When Pt2Pd3Si4 in P3m1 (at 10 GPa) is calculated with DFT-LDA, the calculated band gap Eg is 0.00 eV.